Simulation summary

[r2SCAN on HSE06 geometries] baddeleyite (zirconium oxide), V_O, charge -1, spin 1/2, on the O site with 4 Zr at a mean 2.21 Å, about C1 symmetry, nucleus: Zr with 6 O at 2.07 to 2.26 Å, 3.43 Å from the atom with the most spin (remark: hardly checked against measurements for such a metal; much of the isotropic part may be the PAW potential's error; the isotropic part is numerically unsure by about 3 MHz; the orbital term is left out, and may be large; the isotropic part lacks core polarization; in a test radical the isotropic part was over 25% off the all-electron value): isotropic ⁹¹Zr HFCC = -19.2 MHz
[DD-PBE0 on HSE06 geometries] ordered Hf0.5Zr0.5O2 (Pc, monoclinic), F_O-V_O associate, polar orthorhombic phase, Hf and Zr in alternate (001) planes, charge 0, spin 1/2, on the O site with 2 Hf and 1 Zr at a mean 2.11 Å and the O site with 2 Hf and 2 Zr at a mean 2.19 Å, about C1 symmetry, nucleus: Zr with 7 O at 2.03 to 2.30 Å, 3.56 Å from the atom with the most spin (remark: hardly checked against measurements for such a metal; much of the isotropic part may be the PAW potential's error; the isotropic part is numerically unsure by about 3 MHz; the orbital term is left out, and may be large; the isotropic part lacks core polarization): isotropic ⁹¹Zr HFCC = -7.54 MHz